crystal  system  functional  result
intermediate in the aqueous cleavage of the Si-N bond of Si(OH)3-NH2 (a cluster model of silicon nitride) by HF with H3PO4  3 further explicit waters, etchant at 1 mol/L, its parts already together, associative path; at this point: adduct  B3LYP-D4/C-PCM  distance between the central Si and the leaving N 1.961 Å; length of the new Si-F bond 1.698 Å; entering group–reaction centre–leaving group bond angle 179 degrees
the first intermediate in the aqueous cleavage of the Si-N bond of Si(NH2)(OH)2-NHSiH3 (a cluster model of silicon nitride) by OH⁻  3 further explicit waters, etchant at 1 mol/L, associative path; at this point: adduct  B3LYP-D4/C-PCM  distance between the central Si and the leaving N 1.754 Å
intermediate in the aqueous cleavage of the Si-N bond of Si(OH)3-N(SiH3)2 (a cluster model of silicon nitride) by NH3  3 further explicit waters, etchant at 1 mol/L, associative path; at this point: adduct  B3LYP-D4/C-PCM  distance between the central Si and the leaving N 2.136 Å
aqueous Si(CH3)2(NH2)-NHSiH3  before any attack on the bond shown by the dash  B3LYP-D4/C-PCM  distance between the central Si and the leaving N 1.748 Å
the reactant complex of the gas-phase reaction Si(CH3)3(N(CH3)2) + Si(OH)3(Si(OH)3) → Si(CH3)3(Si(OH)3) + Si(OH)3(N(CH3)2)  singlet; second reactant: a molecular model of an oxygen vacancy, which is an Si-Si bond; surface modeled: silica  ωB97X-D3(BJ)  Si–N distance (bond broken in the reaction) 1.76 Å; bond order (Mayer) of the Si–N bond broken on going from reactants to products 0.94; Si–Si distance (breaking bond) 2.32 Å; bond order (Mayer) of the cleaving Si–Si bond 0.88; interatomic distance for the Si-Si bond made in the reaction 5.42 Å; Mayer bond index for the Si-Si bond formed by the reaction 0.00
second transition state in the aqueous cleavage of the Si-N bond of Si(NH2)3-NHSiH3 (a cluster model of silicon nitride) by water (helped by acetic acid)  3 further explicit waters, etchant at 1 mol/L, associative path; at this point: H transfer  B3LYP-D4/C-PCM  distance between the central Si and the leaving N 1.759 Å; imaginary frequency magnitude 724 cm-1
gaseous Si(hmds)(OMe)3  hmds: bis(trimethylsilyl)amido  PBE0-D3(BJ)  Si-N bond distance, center to ligand 1.710 Å; Si-O bond distance, center to ligand 1.632 Å; IAO atomic charge at the Si center 1.72 e; QTAIM atomic charge q(Si) at the central atom 3.24 e
the seventh transition state in the aqueous cleavage of the Si-N bond of Si(NH2)3-NHSiH3 (a cluster model of silicon nitride) by acid hydrolysis with H3O⁺  3 further explicit waters, etchant at 1 mol/L, associative path; at this point: Si-N breaks  B3LYP-D4/C-PCM  distance between the central Si and the leaving N 2.498 Å; imaginary frequency magnitude 124 cm-1
intermediate 2 of the Si(NHSiH3)2(OH)-NHSiH3 + H3PO4 reaction (Si–N cleavage, aqueous, silicon nitride cluster model)  3 further explicit waters, etchant at 1 mol/L, associative path; at this point: adduct  B3LYP-D4/C-PCM  distance between the central Si and the leaving N 1.973 Å
second intermediate in the aqueous cleavage of the Si-N bond of Si(NH2)F2-NHSiH3 (a cluster model of silicon nitride) by HF with H3O⁺  3 further explicit waters, etchant at 1 mol/L, its parts already together, associative path; at this point: adduct  B3LYP-D4/C-PCM  distance between the central Si and the leaving N 1.733 Å; length of the new Si-O bond 1.680 Å; entering group–reaction centre–leaving group bond angle 123 degrees
third intermediate in the aqueous cleavage of the Si-N bond of SiF3-N(SiH3)2 (a cluster model of silicon nitride) by water (helped by H2SO4)  3 further explicit waters, etchant at 1 mol/L, its parts already together, associative path; at this point: adduct  B3LYP-D4/C-PCM  distance between the central Si and the leaving N 1.943 Å
gas-phase formation of SiH4 and BH2N(CH3)2 from SiH3N(CH3)2 and BH3 via ligand exchange  -  ωB97X-D3(BJ)  length of the first reactant's silicon–nitrogen bond undergoing reaction 1.72 Å; Mayer bond order of the reacting Si-N bond in the first reactant 1.11; q(Si) (Hirshfeld, reactant 1) 0.34 e; separation between the B and H atoms of the second reactant's reacting bond 1.20 Å; B-H Mayer BO (reacting bond, reactant 2) 0.98; Hirshfeld (stockholder) charge of boron in the second reactant 0.18 e
the first intermediate in the aqueous cleavage of the Si-N bond of Si(OH)3-NH2 (a cluster model of silicon nitride) by NH2O⁻  3 further explicit waters, etchant at 1 mol/L, associative path; at this point: adduct  B3LYP-D4/C-PCM  distance between the central Si and the leaving N 1.761 Å
the fourth intermediate in the aqueous cleavage of the Si-N bond of Si(NH2)2F-N(SiH3)2 (a cluster model of silicon nitride) by water (helped by H3PO4)  3 further explicit waters, etchant at 1 mol/L, associative path; at this point: adduct  B3LYP-D4/C-PCM  distance between the central Si and the leaving N 1.800 Å
the fourth intermediate in the aqueous cleavage of the Si-N bond of SiF3-NHSiH3 (a cluster model of silicon nitride) by water (helped by H2PO4⁻)  3 further explicit waters, etchant at 1 mol/L, associative path; at this point: adduct  B3LYP-D4/C-PCM  distance between the central Si and the leaving N 1.981 Å
fifth transition state in the aqueous cleavage of the Si-N bond of Si(NH2)3-NHSi(OH)3 (a cluster model of silicon nitride) by HF with H3O⁺  3 further explicit waters, etchant at 1 mol/L, its parts already together, associative path; at this point: 2 H transfers  B3LYP-D4/C-PCM  distance between the central Si and the leaving N 1.976 Å; imaginary frequency magnitude 850 cm-1